DFT results

crystal	space group	system	theory	remark	result
MgC2	P4_2/mnm	tin atom occupying a magnesium lattice site, 1 in 8	DFT-r2SCAN	-	calculated largest Eg near the Fermi energy 1.607 eV; calculated highest occupied to lowest unoccupied eigenvalue gap 0.707 eV
In3SbS6	P2_1/m	-	DFT-r2SCAN	-	volume per atom 24.0 Å3/atom
cation-ordered rock salt Li3NbO4	-	gallium atom occupying a niobium lattice site, 1 in 4	r²SCAN+D3(BJ)	-	energy of substitution 8.20 eV
ScPdAg(001) surface	Cmcm	10.7 Å film	DFT-HSE06	-	DOS within ~0.2 eV of EF 0.415 states/eV per atom
CaZnIn(10-10) surface	P-62m	6.3 Å film	DFT-r2SCAN	-	calculated electronic band gap 0.00 eV
WCr2	-	(10-10) surface slab, about 8 Å thick	DFT-HSE06	-	DOS within ~0.2 eV of EF 0.602 states/eV per atom
KRhTe2	P-3m1	ruthenium atom occupying a rhodium lattice site, 1 in 9	MACE-MPA-0 (machine-learned potential)	-	energy of substitution 0.79 eV
Mg4La4BiSb3O2	Amm2	-	TM	doubtful: it includes the strain energy of another functional's geometry	heat of formation -1.41 eV atom⁻¹
Ti8C3N5	P-1	neutral nitrogen-on-carbon antisite defect (site 2 of 2), 32-atom cell, from the pure elements	DFT-r2SCAN	-	formation energy -1.64 eV
MgCdZn2O4	I-4	nitrogen atom occupying an oxygen lattice site, 1 in 16	DFT-PBEsol	-	net spin magnetic moment per cell 1 μ_B; largest atomic spin magnetic moment 0.443 μ_B
TlPO3	P2_1/c	-	DFT-HSE06	-	minimum interatomic distance 1.486 Å
Na2CuF4	P21/c	(010) surface, 4.6 Å film	DFT-PBEsol	-	ionization energy 5.57 eV
V9W(010) surface	P2_1/m	6.3 Å film	WC	-	calculated electronic band gap 0.00 eV
Zn2In3AlO8	R-3m	neutral interstitial oxygen, 28-atom cell	DFT-HSE06	-	calculated largest Eg near the Fermi energy 2.908 eV; calculated highest occupied to lowest unoccupied eigenvalue gap 2.908 eV
cubic BaFeO3	Pm-3m	-	DFT-HSE06	-	DOS within ~0.4 eV of EF 0.097 states/eV per atom; electron spin polarization in an energy window around EF 93.27 %; largest atomic spin magnetic moment 3.724 μ_B
LaScVAsO8	I-4m2	-	DFT-HSE06	-	median optical excitation energy 9.924 eV; mixing enthalpy with respect to I-4m2 Sc2VAsO8 and I-4m2 La2VAsO8 46.37 meV atom⁻¹
Fe2NiZnN	P4/mmm	neutral nickel monovacancy, 30-atom cell, from the pure elements	MACE-MPA-0 (machine-learned potential)	-	formation energy 0.96 eV
wolframite-type NiMoO4	-	nitrogen atom occupying an oxygen lattice site (next to 1 Mo and 2 Ni), 1 in 16	DFT-r2SCAN	not the ground state	net spin magnetic moment per cell 7 μ_B; largest atomic spin magnetic moment 1.602 μ_B
Ta2CN(11-20) surface	P3m1	8.1 Å film	DFT-r2SCAN	-	DOS within ~0.2 eV of EF 0.329 states/eV per atom
Ta2Mo2S7Se	Cm	-	r²SCAN+D3(BJ)	-	heat of formation -1.11 eV atom⁻¹
Cu2GeS2Te(100) surface	Imm2	5.9 Å film	DFT-r2SCAN	-	E_vac − EF 5.39 eV
Cs2SrSn2Se4	C2/m	-	PET-MAD-S 1.6 (machine-learned potential)	-	lowest optical phonon frequency at Γ (imaginary shown as negative) 25.68 cm⁻¹
TlCuBiCl6(100) surface	C2	3.5 Å film	GAM	-	electron affinity χ 6.05 eV
La2Zn3Al6	P31m	Hf substituting for La, 1 in 6	PET-MAD-S 1.6 (machine-learned potential)	-	energy of substitution 2.09 eV
PtAu3(11-20) surface	P-6m2	4.2 Å film	HISS	-	calculated electronic band gap 0.00 eV
Mn3Co	Fm-3m	-	DFT-PBEsol	doubtful	θD^el 511.0 K
ScAlGe	Cmcm	(100) surface, 9.8 Å film	DFT-HSE06	-	calculated electronic band gap 0.00 eV
InP	-	(100) surface slab, about 14 Å thick, with Sb for the outermost P	vdW-DF3-opt2	-	electron affinity χ 4.18 eV
Nb3W2Mo	P4/mmm	-	DFT-r2SCAN	-	DOS within ~0.4 eV of EF 0.709 states/eV per atom
Zr2Sn	I4/mcm	neutral boron at an interstitial site, 24-atom cell, Zr-rich	PET-MAD-S 1.6 (machine-learned potential)	-	formation energy 0.57 eV
GeSb2SeTe3	Pm	two-dimensional structure, 2 layers	TPSS	doubtful	E_vac − EF 5.32 eV
LiAlSi2O6	C222	germanium atom occupying an aluminum lattice site, 1 in 4	WC	doubtful: it includes the strain energy of another functional's geometry	energy of substitution 5.76 eV